Calculated properties

[r2SCAN + SOC] Zn₄V₂O₉ (space group P2₁, no. 4), holes: thermopower S with 1e+18 carriers/cm³ at 300 K = 684 μV K⁻¹, thermopower S with 1e+19 carriers/cm³ at 300 K = 486 μV K⁻¹, thermopower S with 1e+20 carriers/cm³ at 300 K = 288 μV K⁻¹, thermopower S with 1e+21 carriers/cm³ at 300 K = 101 μV K⁻¹
[HSE06 + SOC] Sr3Sc2Bi4 (space group C2/m), holes: maximum PF/τ at 300 K = 4.7 ×10¹⁰ W/(m K² s), maximum PF/τ at 600 K = 10 ×10¹⁰ W/(m K² s), maximum PF/τ at 900 K = 15 ×10¹⁰ W/(m K² s)
[r2SCAN + SOC] YScO2Se (space group P21/m), electrons: maximum PF/τ at 300 K = 7.5 ×10¹⁰ W/(m K² s), maximum PF/τ at 600 K = 21 ×10¹⁰ W/(m K² s), maximum PF/τ at 900 K = 36 ×10¹⁰ W/(m K² s)
[DFT-r2SCAN] SrCaTi2Ge2O10 (space group P21): mean onsite force constant of the strontium atoms = 131 N/m, mean onsite force constant of the calcium atoms = 110 N/m, mean onsite force constant of the titanium atoms = 339 N/m, mean onsite force constant of the germanium atoms = 572 N/m, mean onsite force constant of the oxygen atoms = 235 N/m
[HSE06 + SOC] SrScO(AsO₄) (space group C2/c, no. 15), holes: thermopower S with 1e+18 carriers/cm³ at 300 K = 716 μV K⁻¹, thermopower S with 1e+19 carriers/cm³ at 300 K = 518 μV K⁻¹, thermopower S with 1e+20 carriers/cm³ at 300 K = 319 μV K⁻¹, thermopower S with 1e+21 carriers/cm³ at 300 K = 116 μV K⁻¹
[DFT-r2SCAN] SrSi₆N₈ (space group Imm2, no. 44): constant-volume temperature coefficient of the bandgap at 300 K = -0.66 meV/K, constant-volume zero-point band-gap renormalisation = -483 meV, electron-phonon renormalization of the band gap at 300 K (fixed lattice) = -600 meV
[HSE06 + SOC] Na3NpO4(OH)2 (space group Fdd2), electrons (remark: The electrons are so heavy that they may hop rather than move in bands, which the calculation assumes): thermopower S with 1e+18 carriers/cm³ at 600 K = -815 μV K⁻¹, thermopower S with 1e+19 carriers/cm³ at 600 K = -617 μV K⁻¹, thermopower S with 1e+20 carriers/cm³ at 600 K = -418 μV K⁻¹, thermopower S with 1e+21 carriers/cm³ at 600 K = -213 μV K⁻¹
[DFT-r2SCAN] La₆MnGe₂S₁₄ (space group P3, no. 143): total magnetic moment per atom = 0.0 Bohr magnetons per atom
[r2SCAN+U] Tl₂Nb₆VCl₁₈ (space group R3̄, no. 148), 600 K: cubic anharmonicity of the forces at classical thermal amplitudes as a percentage of the harmonic term = 22, percentage contribution of four-phonon processes to the scattering of heat-carrying phonons = 33, off-diagonal contribution to lattice thermal conductivity in percent = 68
[DFT-r2SCAN] PoO2 (space group Fm-3m): theoretical band-gap energy = 1.9 eV
[r2SCAN + SOC] In2SnTe4 (space group I-4), electrons (remark: The undoped crystal's own electrons and holes change the coefficient by 10 μV/K or more up to 10¹⁸ per cm³ at 600 K and up to 10¹⁹ at 900 K, and the second set's often at heavier doping and lower temperature too. Those values hang on the gap, and on giving electrons and holes the same relaxation time. r2SCAN usually makes a gap too narrow. HSE06 gives these bands a gap of 0.66 eV): thermopower S with 1e+18 carriers/cm³ at 900 K = -55 μV K⁻¹, thermopower S with 1e+19 carriers/cm³ at 900 K = -191 μV K⁻¹, thermopower S with 1e+20 carriers/cm³ at 900 K = -164 μV K⁻¹, thermopower S with 1e+21 carriers/cm³ at 900 K = -108 μV K⁻¹
[r2SCAN+rVV10] Si(NH₃)₂F₄·2NH₃ (space group Cmce, no. 64) (remark: without LO-TO splitting): ω_max(Γ) = 3556 1/cm
[DFT-r2SCAN] InGeIrO6 (space group P-31c) (remark: may be too low, without LO-TO splitting): largest phonon frequency in the Brillouin zone = 721 1/cm
[DFT-r2SCAN] RuO₂F (space group Pnna, no. 52) (remark: without LO-TO splitting): ω_max(Γ) = 694 1/cm
[r2SCAN+U] UB₄O₈ (space group C2/c, no. 15): U root mean square displacement (1D RMSD) at 298 K = 0.058 Å, B root mean square displacement (1D RMSD) at 298 K = 0.059 Å, O root mean square displacement (1D RMSD) at 298 K = 0.065 Å
[r2SCAN+rVV10] Ba₃Ag₂Zn₂P₄ (space group P3̄m1, no. 164), 300 K: cubic anharmonicity of the forces at classical thermal amplitudes as a percentage of the harmonic term = 23, percentage contribution of four-phonon processes to the scattering of heat-carrying phonons = 16, off-diagonal contribution to lattice thermal conductivity in percent = 6